DFT results

Compound, Symmetry, Case, Theory, Remark, Result
orthorhombic CsRbAuP(010) surface, "Ama2, #40", 11.4 Å thick film, r2SCAN+D4, -, work function φ 2.04 eV
V5Al3, I-4m2, "(100) surface, 3.7 Å film", PBEsol, -, work function φ 4.20 eV
triclinic Ta2Mo9, "P-1, #2", -, PBEsol, doubtful: it relaxed to a cell whose proportions differ from the given one's by over 8%, mean atomic volume 15.7 Å³/atom
orthorhombic ordered K0.2Na0.8I(100) surface, "Immm, #71", 4.6 Å thick film, HSE06, -, mean nearest-neighbour (NN) spacing 3.035 Å; distance between the top and bottom atomic planes of the slab 2.761 Å; shortest interatomic contact 2.985 Å
trigonal Hf2Ni3CuAl2, "P3m1, #156", "neutral nickel self-interstitial, 32 atoms/cell", r2SCAN+rVV10, -, "near-Fermi-level density of states (DOS, window half-width ≈ 0.4 eV) 0.510 states/eV per atom"
monoclinic TaNb4Se2S2, "C2/m, #12", "phosphorus on the sulfur site, sublattice concentration 1/6", HSE06, -, ΔE_sub -0.04 eV
Ca2HFBrCl, I212121, -, HSE06+D3(BJ), -, directionally averaged hole effective mass (harmonic mean) 1.049 mₑ; G_Hill 24.51 GPa; aggregate Young's modulus Y (VRH) 61.29 GPa; ω_max(Γ) of the simulation cell 1023 cm-1; mixing enthalpy with respect to P-4m2 Ca2HFBr2 and P-4m2 Ca2HFCl2 9.973 meV atom⁻¹; VRH Poisson's ratio 0.250
monoclinic Na5HClF3, "Cm, #8", -, PBEsol, -, CBM effective mass 0.68 mₑ